an isolated pair of neutral Mg and Sc atoms, lowest electronic state found, relative to the separate atoms | scalar-relativistic MP2 (remark: not checked against measurements) | interaction energy (2 Å apart): 3.279 eV | interaction energy (2.2 Å apart): 2.139 eV